Computed values

With DFT (PBEsol), we obtain for WLiNaO4 (space group R3, #146) (remark: doubtful: the cell isn't fully relaxed) a longitudinal wave speed cL in a polycrystal of 3.349 km/s, a polycrystalline transverse sound velocity of 1.517 km/s and a ΘD (elastic) of 202.9 K.
Calculations on the (001) surface of KSmF4 (space group Pnma) (7.7 Å film) with HSEsol yield a magnetic moment per atom of 0.8 Bohr magnetons per atom.